{"compound": "A15 AuTa₃", "system": "Y atom occupying an Au lattice site (YAu), substituted fraction x = 1/8", "method": "HSE06", "substitution energy [eV]": 2.28}
{"compound": "NiCuP", "space_group": "F-43m", "system": "Au atom occupying a Ni lattice site (AuNi), substituted fraction x = 1/8", "method": "PET-OMat-S (machine-learned potential)", "substitution energy [eV]": 1.36}